Computed values

| crystal | symmetry | system | theory | calculated electronic band gap [eV] |
|---|---|---|---|---|
| MgZnMo₂N₄ | P3̄m1, No. 164 | -1.2% [0001] uniaxial strain | PBEsol+DMFT | 0.97 |